single Rh atom on suspended single-layer 1H-WS2 with one V_S in the top face; HSE06+rVV10 on r2SCAN+rVV10 geometries (remark: not checked against measurements); crossing barrier from the upper face to the lower face, with the landed adatom as initial state 5.93 eV; through-sheet diffusion barrier from below, starting at the landing site 3.78 eV
formation of CH3CH(CH3)OH* and Ti(NH2)* from Ti(CH3CH(CH3)O)(NH2)* and H* on the N/Ti-terminated (100) facet of TiN; rev-vdW-DF2 (remark: this method missed its lab check); E_act vs. separately adsorbed reactants 2.36 eV
PF3/Mo(110), 1.12 nm² cell; rev-vdW-DF2; work function at a coverage of 6.2 per nm² 5.70 eV; average QTAIM (Bader) charge per adsorbate at 6.2 nm⁻² -0.33 e
isolated slab with 6 metal-atom layers built from bulk P21/c Hf0.5Zr0.5O2 in the (010) orientation, Hf and Zr in alternate planes, with 1 × (O replaced by 2 Cl) on each face per 27 Å² cell; HSE06 on r2SCAN+rVV10 geometries (remark: this method missed its lab check; the k-mesh can miss a band edge); IP (bulk VBM, higher-vacuum-level side) 9.31 eV; E_vac − E_VBM(bulk) on the side with the lower vacuum level 8.84 eV
surface reaction NH3_ads + Cl_ads → NH2_ads + HCl_ads on Si-terminated TaSi2(10-12); optB88-vdW//rev-vdW-DF2 (remark: the same calculation in rev-vdW-DF2 missed its lab check); E_act vs. separately adsorbed reactants 1.25 eV
hydroxyl-terminated wurtzite ZnO(0001) with bridging OH at a surface density of 5.6 nm⁻², surface Zn atom (bonded to 4 O; 1.3 Å below the adsorbate-free surface's top heavy atom; one of 2 alike) beside the adsorbed product of the step O-ZnEt* + O3 → O-Zn(OOOEt)* (earlier: ZnEt2 binds at O-H and loses Et as C2H6), coverage 0.92 per nm²; HSE06 ΔSCF on r2SCAN+rVV10 geometries (remark: its lab check passed, but had no case like this; the slab has an unscreened polarization field; the slab's own field lowers the top's lines by roughly 0.2 eV against the substrate's; its calibration, in a metal, may not carry over; the product may have lower forms); Zn 2p3/2 core ionization energy (relative to the vacuum level of the surface with no adsorbate, calibrated using one experimental peak) 1024.54 eV
C2H6* → C2H5* + H* on the Si-terminated tetragonal WSi2(112) surface; harmonic transition-state theory on RPBE//rev-vdW-DF2 (remark: the reactant is unbound in this method, so this means little); decadic logarithm of the forward rate coefficient in s⁻¹ at 200 °C -3.0; decadic logarithm of the forward rate coefficient in s⁻¹ at 300 °C -0.5; decadic logarithm of the forward rate coefficient in s⁻¹ at 400 °C 1.2
wurtzite Ga0.75Sc0.25N with 16.7% B on the cation sublattice, stress-free, one quasi-random Ga28Sc12B8N48 cell, single domain; DFT-LDA (remark: not checked against measurements); stiffness matrix element C11 309 GPa; stiffness matrix element C12 151 GPa; stiffness matrix element C13 131 GPa; stiffness matrix element C33 276 GPa; stiffness matrix element C44 82 GPa
amorphous SiO2 with 4.1 OH per nm², band of the O-H stretch of hydrogen-bonded OH bonded to Si (the higher in wavenumber of 2 such; one mode per cell) at the reacting site before the step O-H* + SiH3(NiPr2) → O-SiH3* + HNiPr2, 1.5 nm² cell; rev-vdW-DF2 (remark: one small patch, and a learned potential made the glass); mean bond distance of the stretching bonds 0.985 angstrom
bare Cu(111) slab, C atom (bonded to H and 2 C; one of 4 alike) of intact adsorbed MgCp2, coverage 1.14 per nm²; RPBE ΔSCF on r2SCAN+rVV10 geometries (remark: its lab check passed, but had no case like this; partly dissociated, with a bond stretched by over 18%; at best metastable, as a reacted form is lower); EB(C 1s) (EF = 0, calibrated to one experimental line) 283.79 eV
H/Si(110) surface, H-covered everywhere but the reaction site, reaction SiH2Cl2(g) → SiHCl2* + H* (dissociative adsorption; SiHCl2 goes to the Ge atom and H to the Si atom) at two bonded surface atoms (bare Si and bare Ge), 1.25 nm² cell; transition-state theory on r2SCAN+rVV10 (remark: this method missed its lab check on barriers); lg(k/s⁻¹), adsorbed state → TS, at 800 °C 10.1; lg(k/s⁻¹), adsorbed state → TS, at 1000 °C 10.3
gas-phase dissociative ionization e⁻ + EtCpH → C7H9⁺ (SMILES C[CH]C1=CC=CC1) + H + 2 e⁻, parent molecule: 1-ethylcyclopentadiene; CCSD(T)//ωB97X-D3(BJ); thermochemical onset at 0 K 10.02 eV